Computed values

Task: estimate the DFT (r2SCAN) result for Mg4Ag3Ge in R-3m.
Answer: average volume per atom 18.2 Å3/atom

Task: estimate the SOGGA result for In<sub>3</sub>ZrHf<sub>2</sub>(010) surface in Cmmm (19.7 Å film).
Answer: work function Φ 3.89 eV

Task: estimate the HISS result for the point defect Ti<sub>Lu</sub> (site 2 of 2) in NbTaLu<sub>2</sub>O<sub>8</sub> in P2 (1 in 4) (remark: doubtful).
Answer: computed max. energy gap near E<sub>F</sub> 3.666 eV

Task: estimate the DFT (r2SCAN) result for the point defect Bi<sub>Si</sub> (next to 1 Co, 7 Sc and 1 Si) in CoSc<sub>2</sub>Si<sub>2</sub> in C2/m (12.5% Bi).
Answer: cell parameter a 9.957 angstrom, unit-cell parameter b 3.978 angstrom, lattice parameter c 9.615 angstrom, mean distance between the dopant and its 9 nearest neighbours 2.882 angstrom and relative variation of the volume per atom 4.106 %